SOGGA predicts that Co₅Ta in C2/m has a net magnetization of 0.82 Bohr magnetons per atom. HSE predicts that NbO₆TaV in Cm (spins up-up-down) has a largest local spin magnetic moment μ_spin of 2.613 Bohr magnetons. r²SCAN gives AgF₂ in Cmce (+1% biaxial strain in the (010) plane) a DOS near EF (about ±0.2 eV) of 0.530 states/eV per atom. HSE predicts that Ba2AlTaO6 in Fm-3m has a formation energy per atom of -3.15 eV/atom. HSE06+D3 gives rhombohedral Sb₂Te₃ in R-3m a calculated smallest direct gap of 0.381 eV. r²SCAN gives Cd₃HgS₃Se in Ima2 a formation energy per atom of -0.63 eV/atom. GGA-PBEsol gives In3Al3As2Sb4 in P3m1 (on the lattice of Ga3Al3As2Sb4) a Hill-averaged shear modulus GH of 22.55 GPa, a polycrystalline Young's modulus (Hill) of 61.77 GPa, a c11 of 111.3 GPa, a c12 of 68.56 GPa, a c13 of 53.63 GPa and a c33 of 137.5 GPa. SevenNet-0 (machine-learned potential) gives Ca2MgSi2O7 in P-421m a formation energy per atom of -3.01 eV/atom. As measured, it has a formation enthalpy of -3877.2 kJ/mol, or -3.3487 eV/atom (akermanite, 298 K).